Calculated properties

[r²SCAN] In3Cd2ZnV (space group No. 12): volume = 21.0 Å³ per atom